First-principles data

HISS predicts that Ni2Al (P-62m) has a density of states N(E) averaged over approximately EF ± 0.2 eV of 0.359 states/eV per atom.

rMS-RPBEl gives ScGeS (P4/nmm) (fixed YGeS cell) a density of states N(E) averaged over approximately EF ± 0.2 eV of 0.353 states/eV per atom.

HSE06 gives Sr2RuGa (R3m) (-1.5% isotropic strain within the (0001) plane) a density of states N(E) averaged over approximately EF ± 0.2 eV of 0.574 states/eV per atom, an average vF of 4.975 10⁵ m/s, a strain energy of 5.452 meV per atom and an average of the two in-plane principal stresses (tension taken as positive) of -1.911 GPa.

r²SCAN predicts that Ca2HgPb (Fm-3m) (fixed Ca2HgGe cell) has a density of states N(E) averaged over approximately EF ± 0.2 eV of 0.188 states/eV per atom and an average vF of 5.073 10⁵ m/s.

LDA gives Li2Ni3Si (R-3m) a density of states N(E) averaged over approximately EF ± 0.2 eV of 0.443 states/eV per atom.

PBEsol gives VPd2 (Immm) (-1.6% [001] uniaxial strain) a density of states N(E) averaged over approximately EF ± 0.2 eV of 0.820 states/eV per atom, an average vF of 4.074 10⁵ m/s, a strain energy of 2.537 meV per atom and a σ (uniaxial, tension positive) of -3.753 GPa.

PBEsol predicts that PdFe8 (I4/mmm) has a density of states N(E) averaged over approximately EF ± 0.2 eV of 0.913 states/eV per atom, a spin polarization near EF of 1.27 %, an arithmetic mean of the Voigt and Reuss shear moduli of 72.57 GPa, a Hill Young's modulus EH of 190.3 GPa, a single-crystal elastic constant C11 of 237.1 GPa and a single-crystal elastic constant C12 of 134.0 GPa.

rVV10 predicts that Zr3S4Te2 (P-3m1) has a density of states N(E) averaged over approximately EF ± 0.2 eV of 0.277 states/eV per atom, an arithmetic mean of the Voigt and Reuss shear moduli of 19.50 GPa, a Hill Young's modulus EH of 49.02 GPa, a single-crystal elastic constant C11 of 95.49 GPa, a single-crystal elastic constant C12 of 22.03 GPa and a single-crystal elastic constant C13 of 13.20 GPa.